First-principles data

V5Ni (Cmmm)
functional: r2SCAN meta-GGA
nearest-neighbour bond length d(V–Ni): 2.54 Å
dNN(V–V): 2.54 Å

Sc4FeAl (C2/c)
functional: r2SCAN meta-GGA
nearest-neighbour bond length d(Sc–Fe): 2.65 Å
nearest-neighbour bond length d(Sc–Al): 2.95 Å

TiTaW6 (P4/mmm)
functional: r2SCAN meta-GGA
cell volume per atom: 16.0 Å^3/atom

ScZrIr6 (P4/mmm)
functional: r2SCAN meta-GGA
DOS at EF with SOC: 1.00 per eV per atom
cohesive energy with SOC: 6.71 eV/atom

FeRhSbO6 (P-31c), 121Sb Mössbauer spectrum
functional: r2SCAN meta-GGA
Sb Mössbauer shift δ (w.r.t. InSb): 6.82 mm/s
Sb quadrupole interaction eQV_zz: -2.27 mm/s
electric field gradient Vzz at Sb: 5.18 ×10²¹ V/m²
antimony electric field gradient (EFG) asymmetry parameter: 0.00

BaLaI4 (C2/c)
functional: r²SCAN+rVV10
incompressibility: 25 GPa

GaTi8N4 (I4/m)
functional: r2SCAN meta-GGA
rigidity modulus: 74.2 GPa
Young's modulus E: 196 GPa
Poisson's ratio: 0.32
D_calc: 5.20 g/cc
inverse volume compressibility: 181 GPa
universal anisotropy factor AU: 8.1

CaCr2F12 (P-1)
functional: r²SCAN+U+rVV10 shifted to the HSE06 gap
optical absorption edge at 1 μm⁻¹ (direct transitions only): 2.89 eV
calculated blueshift of the absorption onset from the bandgap: 0.08 eV
optical absorption edge at 10 μm⁻¹ (direct transitions only): 4.63 eV
direct absorption coefficient at 589 nm: 0.00 per μm
maximum theoretical PV efficiency for a 0.5-micrometer-thick absorber (direct absorption only): 3.9 %